Compound, Space group, Case, Theory, m_e* [m_e]
indium gallium aluminum selenide (InGa5Al2Se8), "P3m1, trigonal", under biaxial strain of +1.5% in the (0001) plane, PBE+D3(BJ), 0.11